First-principles data

With r2SCAN on HSE06 geometries, we obtain for the Si_Hf-B_Si associate in HfSiO4 (#141) (charge -2, spin 1/2, about Cs symmetry, nucleus: O with 1 Si at 1.60 Å and 1 Hf at 2.17 Å, 2.28 Å from the atom with the most spin) a ¹⁷O NQCC of 2.73 MHz and an atomic spin population (Voronoi partitioning) of 0.068 electrons.
Calculations on the v_Zn-Ag_Zn associate in wurtzite ZnO (charge 0, spin 1/2, about Cs symmetry, nucleus: O with 4 Zn at 1.98 Å, 2.98 Å from the atom with the most spin) with DD-PBE0 on HSE06 geometries (remark: the sign means little, as η is near 1) yield a ¹⁷O NQCC of -0.47 MHz.
Calculations on Si on Ge's site next to a vacancy of Ge in rutile GeO2 (P42/mnm) (charge -2, spin 1, about C1 symmetry, nucleus: O with 3 Ge at 1.86 to 1.93 Å, 2.56 Å from the atom with the most spin) with r2SCAN on HSE06 geometries yield a ¹⁷O NQCC of 7.27 MHz and an atomic spin population (Voronoi partitioning) of 0.029 electrons.
With r2SCAN on HSE06 geometries, we obtain for a Cd_Al center in α-Al2O3 (#167) (charge +1, spin 1, about C3 symmetry, nucleus: O with 4 Al at 1.86 to 1.98 Å, 2.6 Å from the atom with the most spin, mean of 3 alike) a ¹⁷O NQCC of 1.75 MHz and an atomic spin population (Voronoi partitioning) of 0.043 electrons.
With r2SCAN on HSE06 geometries, we obtain for the Sc_Zr-N_O associate in m-ZrO2 (charge -1, spin 1/2, on the O site with 4 Zr at a mean 2.21 Å, about C1 symmetry, nucleus: O with 2 Zr at 2.05 to 2.13 Å and 1 Sc at 2.07 Å, 2.64 Å from the atom with the most spin) (remark: this charge is never the stable one) a ¹⁷O NQCC of 0.77 MHz and an atomic spin population (Voronoi partitioning) of 0.045 electrons.
Calculations on the Ta_Hf-Sc_Hf associate in baddeleyite-type HfO2 (charge -1, spin 1/2, about C1 symmetry, nucleus: O with 1 Ta at 2.02 Å and 2 Hf at 2.07 to 2.12 Å, 2.02 Å from the atom with the most spin) with PBEsol on HSE06 geometries (remark: the sign means little, as η is near 1) yield a ¹⁷O NQCC of -1.42 MHz.
With r2SCAN on HSE06 geometries, we obtain for the W_Hf-Mg_Hf associate in HfZrO4 (#7) (polar orthorhombic phase, Hf and Zr in alternate (001) planes, charge +1, spin 1/2, about C1 symmetry, nucleus: O with 2 Zr at 2.06 to 2.18 Å, 1 Hf at 2.07 Å and 1 Mg at 2.38 Å, 2.81 Å from the atom with the most spin) a ¹⁷O NQCC of -1.38 MHz and an atomic spin population (Voronoi partitioning) of 0.027 electrons.
With r2SCAN on HSE06 geometries, we obtain for Al on Si's site next to P on Si's site in ZrSiO4 (I41/amd) (charge +1, spin 1/2, about Cs symmetry, nucleus: O with 1 Si at 1.63 Å and 2 Zr at 2.12 to 2.31 Å, 2.79 Å from the atom with the most spin, mean of 2 alike) a ¹⁷O NQCC of 2.54 MHz and an atomic spin population (Voronoi partitioning) of 0.042 electrons.
With r2SCAN on HSE06 geometries, we obtain for B on Mg's site next to Ga on Mg's site in MgO (Fm-3m) (charge +1, spin 1/2, about Cs symmetry, nucleus: O with 1 B at 1.53 Å and 5 Mg at 2.09 to 2.39 Å, 1.53 Å from the atom with the most spin) (remark: this charge is never the stable one) a ¹⁷O NQCC of -4.25 MHz and an atomic spin population (Voronoi partitioning) of 0.043 electrons.
Calculations on Mo on Ti's site in rutile TiO2 (P42/mnm) (charge -1, spin 3/2, about D2h symmetry, nucleus: O with 2 Ti at 1.90 to 1.92 Å and 1 Mo at 2.06 Å, 2.06 Å from the atom with the most spin, mean of 4 alike) with r2SCAN on HSE06 geometries yield a ¹⁷O NQCC of 1.61 MHz and an atomic spin population (Voronoi partitioning) of 0.058 electrons.
Calculations on Al on Ga's site next to Fe on Ga's site in beta-Ga2O3 (C2/m) (charge 0, spin 5/2, on the Ga site with 6 O at a mean 2.00 Å and the Ga site with 6 O at a mean 2.00 Å, about C1 symmetry, nucleus: O with 2 Ga at 1.83 to 1.95 Å and 1 Fe at 1.96 Å, 1.96 Å from the atom with the most spin) with r2SCAN on HSE06 geometries yield a ¹⁷O NQCC of 4.17 MHz and an atomic spin population (Voronoi partitioning) of 0.154 electrons.
With r2SCAN on HSE06 geometries, we obtain for the Cu_i-Zr_Si associate in α-quartz SiO2 (charge 0, spin 1/2, about C1 symmetry, nucleus: O with 2 Si at 1.63 to 1.64 Å and 1 Cu at 2.13 Å, 2.13 Å from the atom with the most spin) (remark: this charge is never the stable one) a ¹⁷O NQCC of -4.90 MHz and an atomic spin population (Voronoi partitioning) of 0.021 electrons.